{"formula": "cubic yttrium oxide", "case": "hafnium-on-yttrium substitution next to a silicon-on-yttrium substitution, q = -2, point group C1", "xc": "DFT (r2SCAN)", "average distance between the defect Si atom and 2 neighboring O atoms [Å]": 1.781, "total spin magnetic moment [μ_B]": 0}
{"formula": "baddeleyite (zirconia)", "case": "chlorine-on-oxygen substitution next to a silicon-on-zirconium substitution, C1-symmetric defect at the 3-fold O site, q = +1", "xc": "RPBE at r²SCAN's lattice", "average distance between the defect Si atom and 2 neighboring O atoms [Å]": 1.744}